First-principles data

Compound	Method	Remark	Bond dissociation enthalpy, ΔH_298 [kJ/mol]
the gas-phase reaction SbMe2(NEt2) → SbMe2 + NEt2	CCSD(T)//PBE0-D3(BJ)	not checked against measurements	221.7